We ran HISS on Mg on Hf's site near the interface of amorphous HfO2 on amorphous InGaZn4O7 (0.7 Å into the amorphous HfO2 from interface 1, at a site bonded to 5 O, Fermi level at the VBM of amorphous InGaZn4O7, against hcp Mg and hcp Hf) (remark: one site in one model; a hybrid's energy for a metal is a doubtful reference; not checked against measurements) and found that its formation energy (charge +1) is 4.36 eV, its formation energy (charge 0) is 6.05 eV and its formation energy (charge -1) is 8.53 eV.
We ran HSE06-D3(BJ)//r²SCAN+rVV10 with a ωB97M-V cluster correction on the etch step (*O)SiF3 + HCOOH(g) → *OH + SiF3(OCHO)(g) (HCOOH breaking the last Si-O back bond; once the site has reacted with 2 HF) on α-cristobalite SiO2 cut along the (101) plane and hydroxylated to 4.9 Q³ Si–OH groups per nm² (simulation cell of 1.63 nm²) (remark: r2SCAN+rVV10 missed its lab check on barriers; a higher saddle may lie on the way; the saddle covers only a later part of the step; the saddle covers only part of the step; the saddle may be that of another motion) and found that its reverse barrier (from the adsorbed products) is 0.46 eV.
We ran optB88-vdW//rev-vdW-DF2 on Ru(CH2CHCH2)2(cod) adsorbed on Ru(0001) precovered with 7.5 CO per nm² (1.59 nm² cell, cod: 1,5-cyclooctadiene) (remark: the same calculation in rev-vdW-DF2 missed its lab check on clean surfaces) and found that its adsorption energy (negative if bound) is -1.72 eV.
When a Ga atom (bonded to 4 O; to 5 O without the defect; 3.85 Å from the defect) at interstitial H (charge -1; as H on metal; nearest metals Ga at 1.6 Å, In at 2.3 Å, Zn at 2.7 Å, In at 2.8 Å and In at 3.3 Å) in amorphous 3:2:1 indium-gallium-zinc oxide is calculated with HSE06 on r²SCAN geometries (remark: such values missed their lab check; a learned potential made the glass; usually not the lowest form at this charge), the quadrupole coupling C_Q of ⁷¹Ga is 16.4 MHz.
We ran r2SCAN on a Mg atom occupying a Zr lattice site next to a F atom occupying an O lattice site (MgZr–FO) in monoclinic ZrO2 (lowest formation energy configuration for each q) (remark: not checked against measurements) and found that its lowest principal value of the elastic dipole (positive if it expands the crystal) (charge -1, Fermi level at the valence band top) is -4.6 eV, its middle principal value of the elastic dipole (positive if it expands the crystal) (charge -1, Fermi level at the valence band top) is -0.1 eV and its highest principal value of the elastic dipole (positive if it expands the crystal) (charge -1, Fermi level at the valence band top) is 3.0 eV.
When the reaction Al-O + NH3 → Al-NH2 + H-O of one molecule with one Al-O bond in amorphous-phase LaAlO3 (one representative site: d(Al–O) = 1.79 Å, attacked Al neighbors 4 O, leaving O neighbors 2 Al + 1 La, ∠Al–O–X = 93°, 126° from this bond) is calculated with r²SCAN on r²SCAN+rVV10 geometries (remark: barely checked against measurements; a learned potential made the glass; other bonds change too; probably about 0.2 eV too low, to judge by coupled cluster on molecules; the search is unsure in glasses with a metal; the attacked bond doesn't fully break; includes a lasting rearrangement of the glass), the transition-state energy (relative to the free gas and the empty glass) is 2.53 eV.
We ran PBEsol on HSE06 geometries on a Be substitutional next to a Be substitutional (BeC–BeC) in diamond (C) (defect charge 0, total spin 1, approximate point group C3v) (remark: such values missed their lab check; not corrected for spin contamination) and found that its zero-field splitting D (spin-spin part only) is 1284 MHz and its size of the zero-field splitting E (spin-spin part only) is 0.00 MHz.
When V_O near the a-HfO2/a-Al2O3 interface (at a depth of 0.9 Å in amorphous HfO2 from interface 1) is calculated with HSE06 (remark: one site in one model; a metastable level; a nearby site is lower; a lower state of another sort isn't counted; this method missed its lab check), the transition level above valence band of amorphous HfO2 (+1/0) is 3.15 eV.